Simulation summary

HSE run on Cs2NiBr5 [I4mm] finished: ΔHf = -1.33 eV atom⁻¹
OFR2 run on Au4InPd7 [P-43m] finished: ΔHf = 0.21 eV atom⁻¹
HSE run on Li₆AsBi [P6̄m2] finished: calculated band gap Eg = 0.72 eV
HSE12+SOC run on MgLaRh₄ [F4̄3m] finished: DOS near EF (about ±0.2 eV) = 0.651 states/eV per atom
HSE run on KNa₂POS₃ [Cm], biaxially strained by +3% in the (001) plane finished: calculated lowest direct band-gap energy E_dir = 4.343 eV
r²SCAN run on CuIn₂PS₂ [I4̄m2] finished: cell volume per atom = 22.7 A^3/atom
GGA-PBEsol run on WRu2Cu [Ama2] finished: elastic Debye temperature θD = 408.9 K
HSE03 run on Zr₃PdAu₅Al₃ [Imm2] finished: cell volume per atom = 17.8 A^3/atom
HSE12s run on ordered Al₀.₅In₀.₅Sc [Pmmm] finished: DOS near EF (about ±0.2 eV) = 0.591 states/eV per atom, mean magnitude of the group velocity on the Fermi surface = 3.979 10⁵ m/s, Hill-averaged shear modulus GH = 54.40 GPa, aggregate Young's modulus Y (VRH) = 132.0 GPa, νH = 0.213, longitudinal acoustic velocity (polycrystalline average) = 5.705 km/s
PET-OMAD-S (machine-learned potential) run on ordered TiSi₀.₅Ge₀.₅ [Pmmm] finished: ΔHf = -0.57 eV atom⁻¹
GGA-PBEsol run on Cd3ZnTe4 [P-4m2] finished: a = 4.507 angstrom, c = 12.83 angstrom, calculated density = 5.819 g/cm^3, mean distance to the closest neighbouring atom = 2.749 angstrom
r²SCAN run on alpha′-Ag₃In, +0.5% axial strain in the [111] direction (remark: doubtful: the k-mesh, or the interpolation on it, may be too coarse; without LO-TO splitting) finished: ω_max(Γ) = 147 cm^-1
GGA-PBEsol run on Ba₂AlAu [P3m1], same cell size and shape as Ba₂MgAu finished: electrical resistivity at 300 K = 164.8 uOhm cm
HSE run on ordered In₀.₅Ga₀.₅As₀.₅P₀.₅ [Cc] finished: calculated density = 4.990 g/cm^3, mean distance to the closest neighbouring atom = 2.446 angstrom, a = 8.200 angstrom, cell parameter along the b axis = 8.200 angstrom, c = 7.045 angstrom, conventional unit cell angle β = 125.3 deg
GGA-PBEsol run on Y₃Ir₂Zn [P4/mmm] finished: minimum optical phonon frequency ω_min at the Γ point (imaginary modes negative) = 71.00 cm^-1, mean free path of electrons at 300 K = 10.16 nm
OFR2 run on Ti4CoPd [P4/mmm] finished: DOS near EF (about ±0.2 eV) = 0.692 states/eV per atom, spin polarization near the Fermi level = 7.02 %, largest local spin magnetic moment μ_spin = 0.820 Bohr magnetons